Compound, Symmetry, Case, Functional, Remark, Result
corundum (Al₂O₃), -, "H-Zr pair (Hᵢ–Zr_Al), charge +1, spin 1/2, about C1 symmetry, nucleus: O with 4 Al at 1.88 to 1.99 Å and 1 H at 2.15 Å, 2.15 Å from the atom with the most spin", HSE06 hybrid DFT, this charge is never the stable one, isotropic ¹⁷O HFCC -16.9 MHz; anisotropic ¹⁷O hyperfine coupling constant b (A∥ = a + 2b) -5.92 MHz; electric quadrupole interaction constant eQV_zz/h of O-17 2.11 MHz; quadrupole asymmetry parameter 0.47; ∫(ρ↑ − ρ↓) dV over the atom's Voronoi cell 0.031 electrons; integrated s spin density inside the atomic PAW sphere 0.002 electrons
HfO2, Pca21, "Ti on Hf's site next to a vacancy of O, charge -1, spin 1/2, on the O site with 4 Hf at a mean 2.18 Å, about C1 symmetry, nucleus: O with 2 Hf at 2.00 to 2.07 Å and 1 Ti at 2.13 Å, 2.13 Å from the atom with the most spin", HSE06 hybrid DFT, the electron may be partly the host's own, isotropic ¹⁷O HFCC 0.60 MHz; anisotropic ¹⁷O hyperfine coupling constant b (A∥ = a + 2b) -2.45 MHz; electric quadrupole interaction constant eQV_zz/h of O-17 1.81 MHz; quadrupole asymmetry parameter 0.57; ∫(ρ↑ − ρ↓) dV over the atom's Voronoi cell 0.023 electrons; net p-electron spin within the atom's projector augmented-wave sphere 0.005 electrons
monoclinic ZrO2, P21/c, "Au on Zr's site, charge -2, spin 1/2, about C1 symmetry, nucleus: O with 4 Zr at 2.11 to 2.28 Å, 4.49 Å from the atom with the most spin", r2SCAN on HSE06 geometries, in a test radical the isotropic part was over 25% off the all-electron value, isotropic ¹⁷O HFCC -5.51 MHz; anisotropic ¹⁷O hyperfine coupling constant b (A∥ = a + 2b) -1.83 MHz